crystal, system, functional, remark, result
amorphous In-Zn oxide (In:Zn = 5:1), "O atom (bonded to 4 In; 2.74 Å from the defect) at interstitial H (charge -1; as H on metal; nearest metals In at 1.9 Å, In at 2.0 Å, Zn at 2.7 Å, In at 2.9 Å and In at 3.5 Å)", DFT (r2SCAN), such values missed their lab check; a learned potential made the glass; usually not the lowest form at this charge; includes a lasting rearrangement of the glass, C_Q(¹⁷O) -1.32 MHz; EFG asymmetry parameter η 0.87
amorphous phase of In-Ga-Zn-O with 1:4:1 cation stoichiometry, "O atom (bonded to 3 Ga and 1 Zn at 1.87 to 2.12 Å), defect-free, melt-quenched sample 5", HSE06 on r2SCAN geometries, such values missed their lab check; a learned potential made the glass, C_Q(¹⁷O) -3.06 MHz
amorphous In-Ga oxide (In:Ga = 1:1), "O atom (bonded to 3 In and 1 Ga at 1.87 to 2.31 Å), defect-free, quenched sample 8", DFT (r2SCAN), such values missed their lab check; a learned potential made the glass, C_Q(¹⁷O) -3.29 MHz; EFG asymmetry parameter η 0.32
a-In-Ga-O (cation ratio In:Ga = 3:1), "O atom (bonded to 1 In and 2 Ga; 3.34 Å from the defect) at interstitial H (charge -1; as H on metal; nearest metals Ga at 1.6 Å, Ga at 2.9 Å, In at 2.9 Å, In at 3.0 Å and Ga at 3.2 Å)", LAK on r2SCAN geometries, such values missed their lab check; a learned potential made the glass; usually not the lowest form at this charge, C_Q(¹⁷O) 4.26 MHz
a-Ga-Zn-O (cation ratio Ga:Zn = 5:1), "O atom (bonded to 2 Ga and 1 Zn at 1.82 to 2.20 Å), defect-free, melt-quenched sample 4", HSE06 on r2SCAN geometries, such values missed their lab check; a learned potential made the glass, C_Q(¹⁷O) 4.36 MHz
a-In-Zn-O (cation ratio In:Zn = 2:1), "O atom (bonded to 3 In and 1 Zn at 2.03 to 2.48 Å), defect-free, melt-quenched sample 8", HSE06 on r2SCAN geometries, such values missed their lab check; a learned potential made the glass, C_Q(¹⁷O) 2.73 MHz
amorphous phase of In-Ga-Zn-O with 4:1:1 cation stoichiometry, "O atom (bonded to 2 In and 2 Zn; 3.08 Å from the defect) at interstitial H (charge -1; as a hydroxyl; nearest metals Zn at 2.3 Å, In at 2.6 Å, In at 2.6 Å, Zn at 2.9 Å and In at 3.0 Å)", LAK on r2SCAN geometries, "such values missed their lab check; a learned potential made the glass; it may ionize in a larger cell; metals trap two of the electrons, and in HSE06 such forms are almost never as stable as charge +1", C_Q(¹⁷O) -2.84 MHz
a-Ga-Zn-O (cation ratio Ga:Zn = 2:1), "O atom (bonded to 3 Ga and 1 Zn; 2.58 Å from the defect) at an O vacancy holding one H (charge +1; as H on metal; the missing O was bonded to 3 Ga; nearest metals Ga at 1.7 Å, Ga at 2.1 Å, Ga at 3.0 Å, Ga at 3.0 Å and Zn at 3.1 Å)", LAK on r2SCAN geometries, "such values missed their lab check; a learned potential made the glass; the sign means little, as η is near 1", C_Q(¹⁷O) -2.65 MHz
amorphous In-Ga oxide (In:Ga = 1:5), "O atom (neighbours Ga at 1.83 Å (which has 4 O), Ga at 1.95 Å (5 O), In at 2.07 Å (4 O); 2.74 Å from the defect) at an O vacancy (charge +2; the missing O was bonded to 1 In and 2 Ga; nearest metals Ga at 2.2 Å, Ga at 2.4 Å, Ga at 2.8 Å, Ga at 2.8 Å and In at 2.9 Å)", DFT (r2SCAN), such values missed their lab check; a learned potential made the glass, C_Q(¹⁷O) 5.94 MHz; EFG asymmetry parameter η 0.45
a-In-Ga-O (cation ratio In:Ga = 2:1), "O atom (bonded to 2 In and 1 Ga; 3.73 Å from the defect) at interstitial H (charge -1; as a hydroxyl; nearest metals In at 2.6 Å, In at 2.8 Å, In at 2.8 Å, In at 2.8 Å and Ga at 2.8 Å)", DFT (r2SCAN), "such values missed their lab check; a learned potential made the glass; metals trap two of the electrons, and in HSE06 such forms are almost never as stable as charge +1; includes a lasting rearrangement of the glass", C_Q(¹⁷O) 5.58 MHz; EFG asymmetry parameter η 0.19
amorphous phase of In-Ga-Zn-O with 5:1:6 cation stoichiometry, "O atom (bonded to 1 In and 3 Zn; 3.78 Å from the defect) at an O vacancy holding one H (charge +1; as H on metal; the missing O was bonded to 2 In and 2 Zn; nearest metals Zn at 1.7 Å, In at 2.0 Å, In at 2.6 Å, Zn at 2.8 Å and Zn at 3.0 Å)", DFT (r2SCAN), such values missed their lab check; a learned potential made the glass, C_Q(¹⁷O) -1.46 MHz; EFG asymmetry parameter η 0.39
amorphous phase of In-Ga-Zn-O with 3:2:1 cation stoichiometry, "O atom (bonded to 1 Ga and 2 Zn at 1.82 to 2.10 Å), defect-free, melt-quenched sample 3", DFT (r2SCAN), such values missed their lab check; a learned potential made the glass, C_Q(¹⁷O) 4.36 MHz; EFG asymmetry parameter η 0.76
amorphous phase of In-Ga-Zn-O with 2:1:3 cation stoichiometry, "O atom (bonded to 1 In, 1 Ga and 1 Zn; 3.71 Å from the defect) at an O vacancy (charge 0; the missing O was bonded to 1 Ga and 2 Zn; nearest metals Ga at 1.4 Å, Zn at 1.5 Å, Zn at 2.1 Å, Zn at 3.1 Å and In at 3.5 Å)", LAK on r2SCAN geometries, such values missed their lab check; a learned potential made the glass, C_Q(¹⁷O) 3.37 MHz
a-In-Zn-O (cation ratio In:Zn = 1:2), "O atom (bonded to 2 In and 2 Zn; 3.19 Å from the defect) at interstitial H (charge -1; as H on metal; nearest metals Zn at 1.7 Å, Zn at 1.8 Å, In at 2.9 Å, Zn at 3.0 Å and Zn at 3.2 Å)", DFT (r2SCAN), such values missed their lab check; a learned potential made the glass; usually not the lowest form at this charge, C_Q(¹⁷O) -2.47 MHz; EFG asymmetry parameter η 0.71
amorphous-phase In2O3, "O atom (bonded to 3 In; 2.90 Å from the defect) at interstitial H (charge -1; as H on metal; nearest metals In at 1.9 Å, In at 2.0 Å, In at 2.8 Å, In at 3.0 Å and In at 3.3 Å)", LAK on r2SCAN geometries, such values missed their lab check; a learned potential made the glass; usually not the lowest form at this charge, C_Q(¹⁷O) 4.94 MHz
amorphous phase of In-Ga-Zn-O with 3:1:1 cation stoichiometry, "O atom (bonded to 3 In and 1 Zn; 3.98 Å from the defect) at interstitial H (charge +1; as a hydroxyl; nearest metals Zn at 2.4 Å, In at 2.6 Å, In at 2.7 Å, In at 2.8 Å and In at 3.4 Å)", DFT (r2SCAN), such values missed their lab check; a learned potential made the glass, C_Q(¹⁷O) -2.04 MHz; EFG asymmetry parameter η 0.66
a-Ga-Zn-O (cation ratio Ga:Zn = 1:2), "O atom (bonded to 1 Ga and 3 Zn at 1.86 to 2.09 Å), defect-free, melt-quenched sample 4", HSE06 on r2SCAN geometries, such values missed their lab check; a learned potential made the glass, C_Q(¹⁷O) -2.89 MHz
a-In-Ga-O (cation ratio In:Ga = 1:2), "O atom (bonded to 1 In and 2 Ga; 3.22 Å from the defect) at an O vacancy holding one H (charge -1; as H on metal; the missing O was bonded to 3 Ga; nearest metals Ga at 1.6 Å, In at 2.2 Å, Ga at 2.3 Å, Ga at 2.9 Å and Ga at 3.4 Å)", DFT (r2SCAN), "such values missed their lab check; a learned potential made the glass; metals trap two of the electrons, and in HSE06 such forms are almost never as stable as charge +1", C_Q(¹⁷O) 4.18 MHz; EFG asymmetry parameter η 0.08
a-In-Zn-O (cation ratio In:Zn = 1:1), "O atom (bonded to 2 In and 2 Zn; 3.17 Å from the defect) at interstitial H (charge -1; as H on metal; nearest metals Zn at 1.6 Å, In at 2.0 Å, In at 2.7 Å, Zn at 2.7 Å and Zn at 2.8 Å)", HSE06 on r2SCAN geometries, such values missed their lab check; a learned potential made the glass; usually not the lowest form at this charge; includes a lasting rearrangement of the glass, C_Q(¹⁷O) -2.40 MHz
low-density non-crystalline InGaZnO4 (mass density 5.24 g/cm³), "O atom (bonded to 1 In, 1 Ga and 1 Zn; 2.60 Å from the defect) at an O vacancy with one H 2.4 Å away (charge -1; as H on metal; the missing O was bonded to 1 Ga and 2 Zn; the metals nearest to the vacant site are Zn at 1.5 Å, Ga at 1.6 Å, Zn at 1.6 Å, Zn at 3.5 Å and Ga at 3.6 Å)", HSE06 on r2SCAN geometries, "such values missed their lab check; a learned potential made the glass; metals trap two of the electrons, and in HSE06 such forms are almost never as stable as charge +1", C_Q(¹⁷O) 5.21 MHz
a-Ga-Zn-O (cation ratio Ga:Zn = 1:1), "O atom (bonded to 1 Ga and 2 Zn; 3.82 Å from the defect) at an O vacancy (charge +2; the missing O was bonded to 2 Ga and 1 Zn; nearest metals Ga at 2.0 Å, Ga at 2.1 Å, Zn at 2.5 Å, Ga at 3.3 Å and Ga at 3.4 Å)", DFT (r2SCAN), such values missed their lab check; a learned potential made the glass, C_Q(¹⁷O) 4.84 MHz; EFG asymmetry parameter η 0.37
amorphous phase of In-Ga-Zn-O with 2:3:1 cation stoichiometry, "O atom (bonded to 2 In and 1 Zn; 2.91 Å from the defect) at an O vacancy (charge 0; the missing O was bonded to 3 In; nearest metals In at 1.4 Å, In at 2.1 Å, In at 2.2 Å, Ga at 3.1 Å and Zn at 3.3 Å)", HSE06 on r2SCAN geometries, such values missed their lab check; a learned potential made the glass, C_Q(¹⁷O) 5.32 MHz
amorphous phase of In-Ga-Zn-O with 10:1:1 cation stoichiometry, "O atom (bonded to 3 In and 1 Zn; 2.75 Å from the defect) at interstitial H (charge -1; as H on metal; nearest metals Zn at 1.9 Å, Ga at 2.0 Å, In at 2.1 Å, In at 3.1 Å and In at 3.1 Å)", LAK on r2SCAN geometries, such values missed their lab check; a learned potential made the glass; usually not the lowest form at this charge, C_Q(¹⁷O) 3.66 MHz
amorphous phase of In-Ga-Zn-O with 1:1:2 cation stoichiometry, "O atom (bonded to 1 Ga and 3 Zn; 3.96 Å from the defect) at interstitial H (charge -1; as H on metal; nearest metals Zn at 1.6 Å, Zn at 1.9 Å, Ga at 2.5 Å, Zn at 2.6 Å and Ga at 3.0 Å)", LAK on r2SCAN geometries, such values missed their lab check; a learned potential made the glass; usually not the lowest form at this charge, C_Q(¹⁷O) 2.06 MHz
amorphous In-Ga-Zn oxide (In:Ga:Zn = 1:3:6), "O atom (bonded to 1 Ga and 2 Zn; to 2 Ga and 1 Zn without the defect; 1.93 Å from the defect) at an O vacancy (charge +2; the missing O was bonded to 1 Ga and 3 Zn; nearest metals Zn at 2.2 Å, Ga at 2.3 Å, Zn at 2.5 Å, Zn at 2.6 Å and Ga at 3.1 Å)", LAK on r2SCAN geometries, such values missed their lab check; a learned potential made the glass; includes a lasting rearrangement of the glass, C_Q(¹⁷O) -4.84 MHz